Simulation summary

crystal; case; theory; remark; binding energy Eb with respect to a free S atom (EF at Si mid-gap, Eb > 0 if bound) [eV]; dissociation energy to release a free S atom with the Fermi level at the CBM of Si (positive if bound) [eV]
a Si dangling bond (backed by two O and one Si) with added S near the interface of SiO2 on Si(001) (model 2); 0.9 Å into the amorphous SiO2 from interface 1; HISS; "one site in one model; the defect moves or rebonds away from this site; the site was built around H, so may be tight; a lower structure may be missing; the passivant also bonds to other atoms; includes a wider rearrangement of the stack; not checked against measurements"; 2.67; 4.08